Calculated properties

[HSE06] Nb2O3F3 (Cmm2, orthorhombic): theoretical E_g (direct) = 1.76 eV, density ρ = 3.94 g/cm^3